Calculated properties

| formula | space group | theory | result |
|---|---|---|---|
| Co4 Cu3 O12 Zn1 | Im-3 | r2SCAN+U | reflectance (450 nm) 34 %; reflectance (550 nm) 35 %; reflectance (633 nm) 33 %; reflectance (650 nm) 33 % |
| Bi3 Ga1 | Pm-3m | r2SCAN+rVV10 | nearest neighbours (Ga–Bi) 3.43 Å |